First-principles data

[r²SCAN] monoclinic CrFe3P4 (Pm, monoclinic): C44 = 140 GPa, C55 = 150 GPa, C66 = 155 GPa, C15 = -2.9 GPa, C25 = -9.8 GPa, C35 = -13.5 GPa
[r2SCAN+rVV10] triclinic C9H10NO12Pr (P-1, triclinic): number of electrons in occupied 2p states per N atom = 3.3, centre of gravity of the occupied N 2p states with respect to the top of the valence band = -3.62 eV, number of electrons in occupied 1s states per H atom = 0.4, centre of gravity of the occupied H 1s states with respect to the top of the valence band = -6.50 eV, number of electrons in occupied 5d states per Pr atom = 1.1, centre of gravity of the occupied Pr 5d states with respect to the top of the valence band = -3.61 eV
[r²SCAN] tetragonal Ta2NbV (P4/mmm, tetragonal): total magnetic moment per atom = 0.00 Bohr magnetons per atom
[r²SCAN] monoclinic Na3LiNp2S6 (C2/m, monoclinic), 237Np Mössbauer effect: δ(Np) relative to NpAl2 = -4 mm/s
[r2SCAN+rVV10] orthorhombic TeOF2 (Pca21, orthorhombic): valence-band separation E_v1 − E_v2 = 0.00 eV
[r²SCAN] hexagonal Sc8Te (P-62m, hexagonal): Bader partial charge averaged over Sc sites = 0.22 e, Bader partial charge averaged over Te sites = -1.75 e
[r2SCAN+rVV10] triclinic C7H12INO (P-1, triclinic): formation energy relative to the convex hull = 152 meV atom⁻¹, cohesion energy = 4.36 eV atom⁻¹, density ρ = 2.08 g/cm3, E_form (SOC) = -0.217 eV atom⁻¹
[r²SCAN] monoclinic CaAg3Al3 (P21/m, monoclinic): number of electrons in occupied 4d states per Ag atom = 9.8, band center ε_4d − E_F of occupied Ag states = -5.36 eV, number of electrons in occupied 3p states per Al atom = 2.5, band center ε_3p − E_F of occupied Al states = -3.30 eV
[HSE] orthorhombic Fr2KU2Si4O14 (Cmmm, orthorhombic): calculated VBM–CBM gap = 1.20 eV
[HSE] triclinic C12H20CoN10O6 (P-1, triclinic): calculated VBM–CBM gap = 3.83 eV
[r2SCAN+rVV10] monoclinic Y4SiTeSe2 (P2/m, monoclinic): DOS at E_F with SOC = 0.33 per eV per atom
[r²SCAN] ScMg3Pd6 (P21/m): Bader partial charge averaged over Sc sites = 1.64 e, Bader partial charge averaged over Mg sites = 1.58 e, Bader partial charge averaged over Pd sites = -1.06 e
[r2SCAN+rVV10] trigonal Fr6OTe2 (P-3m1, trigonal): V_zz at the Fr nucleus = 24.5 ×10²¹ V/m², quadrupole asymmetry parameter for francium = 0.98, V_zz at the O nucleus = 1.28 ×10²¹ V/m², quadrupole asymmetry parameter for oxygen = 0.00, magnitude of the O quadrupole coupling constant = 0.794 MHz, highest nuclear quadrupole resonance frequency of oxygen = 0.238 MHz
[r2SCAN+rVV10] orthorhombic MgIn4Bi2 (Cmmm, orthorhombic): band center ε_6p − E_F of occupied Bi states = -2.59 eV
[r²SCAN] trigonal VMnFe (P3m1, trigonal): free-carrier plasma frequency = 3.54 eV, root mean square (RMS) electron velocity on the Fermi surface = 3.92 ×10⁵ m/s, electrical resistivity times electron MFP = 16.8 ×10⁻¹⁶ Ω m², lowest plasma frequency ω_p = 2.89 eV, Drude plasma energy (maximum over directions) = 3.82 eV, ρ × λ (best axis) = 14.5 ×10⁻¹⁶ Ω m²
[r²SCAN] CeCu2Al5 (Immm): number of electrons in occupied 5d states per Ce atom = 2.3, band center ε_5d − E_F of occupied Ce states = -2.51 eV, number of electrons in occupied 4f states per Ce atom = 1.2, band center ε_4f − E_F of occupied Ce states = -0.46 eV, number of electrons in occupied 3d states per Cu atom = 9.7, band center ε_3d − E_F of occupied Cu states = -4.34 eV